{"compound": "Ag3TaS4", "space_group": "P-43m", "system": "at 300 K", "method": "r2SCAN+rVV10", "Λ_median of heat-carrying phonons [nm]": 60, "median group velocity of heat-carrying phonons [km/s]": 1.6, "thermal-conductivity-weighted median phonon lifetime [ps]": 37}
{"compound": "AcHICl", "space_group": "R3m, rhombohedral", "system": "at 600 K", "method": "r2SCAN+rVV10", "Λ_median of heat-carrying phonons [nm]": 19, "median group velocity of heat-carrying phonons [km/s]": 1.9, "thermal-conductivity-weighted median phonon lifetime [ps]": 8.2}
{"compound": "SrGaAs", "space_group": "Pnma", "system": "electrons", "method": "r2SCAN+SOC", "remark": "The undoped crystal's own electrons and holes change the coefficient by 10 μV/K or more up to 10²⁰ per cm³ at 300 K, up to 10²⁰ at 600 K and up to 10²⁰ at 900 K, and the second set's often at heavier doping and lower temperature too. Those values, of which some even have their sign reversed, hang on the overlap, and on giving electrons and holes the same relaxation time. r2SCAN can close a real gap. HSE06 gives these bands no gap", "Seebeck coefficient at 600 K and a carrier concentration of 1e+18 cm⁻³ [μV K⁻¹]": 21, "Seebeck coefficient at 600 K and a carrier concentration of 1e+19 cm⁻³ [μV K⁻¹]": 16, "Seebeck coefficient at 600 K and a carrier concentration of 1e+20 cm⁻³ [μV K⁻¹]": -35, "Seebeck coefficient at 600 K and a carrier concentration of 1e+21 cm⁻³ [μV K⁻¹]": -66}
{"compound": "rhombohedral AlBiO₃", "space_group": "R3c, rhombohedral", "method": "DFT-r2SCAN", "vibrational Helmholtz free energy at 50 K [meV atom⁻¹]": 66, "vibrational Helmholtz free energy at 100 K [meV atom⁻¹]": 64, "vibrational Helmholtz free energy at 200 K [meV atom⁻¹]": 55, "vibrational Helmholtz free energy at 298 K [meV atom⁻¹]": 38, "vibrational Helmholtz free energy at 600 K [meV atom⁻¹]": -50, "vibrational Helmholtz free energy at 1000 K [meV atom⁻¹]": -222}